Crystal  Symmetry  Case  Method  Remark  Surface energy γ [J/m²]
CoNiInSb  P21  (100) surface, 9.7 Å film  hybrid DFT (HSE06)  doubtful: it includes the strain energy of another functional's geometry  0.8
HP-LaPdSn(10-10) surface  -  thickness t = 6.6 Å  DFT (r2SCAN)  -  1.1
Mg2LaZn2(100) surface  I4/mmm  thickness t = 6.5 Å  PET-OMat-S (machine-learned potential)  -  0.8
Sc2NS(11-20) surface  P63/mmc  thickness t = 8.3 Å  DFT (r2SCAN)  -  1.7
La3AuGa3Ge2(10-10) surface  P-62m  thickness t = 12.6 Å  HISS  doubtful: it includes the strain energy of another functional's geometry  0.8
AlB2(10-11) surface  P6/mmm  thickness t = 6.1 Å  hybrid DFT (HSE06)  doubtful: it includes the strain energy of another functional's geometry  1.8
Rh3Pd(100) surface  I4/mmm  thickness t = 5.7 Å  r2SCAN+rVV10  doubtful: it includes the strain energy of another functional's geometry  2.7
TiZnGa  P63/mmc  (11-20) surface, 4.2 Å film  DFT (r2SCAN)  -  1.4
Au4Cu4In  I4/m  (100) surface, 16.1 Å film  DFT-PBEsol  -  1.1
MgNbCo2  Fm-3m  (110) surface, 10.6 Å film  DFT (LDA)  doubtful: it includes the strain energy of another functional's geometry  2.2
NbPd(100) surface  C2/m  thickness t = 18.1 Å  DFT (LDA)  doubtful: it includes the strain energy of another functional's geometry  2.1
BaLaAu2Sn2(11-20) surface  P-3m1  thickness t = 7.2 Å  PET-OMat-S (machine-learned potential)  -  0.7
VSn2(0001) surface  P6422  thickness t = 12.1 Å  PET-OMat-S (machine-learned potential)  -  0.7
AlSiO3(10-10) surface  P-31m  thickness t = 12.3 Å  hybrid DFT (HSE06)  -  1.5
LiTaRuSi(110) surface  F-43m  thickness t = 14.8 Å  r2SCAN-L  doubtful: it includes the strain energy of another functional's geometry  2.1
Y4CN(110) surface  Imma  thickness t = 5.0 Å  DFT (LDA)  doubtful: it includes the strain energy of another functional's geometry  1.2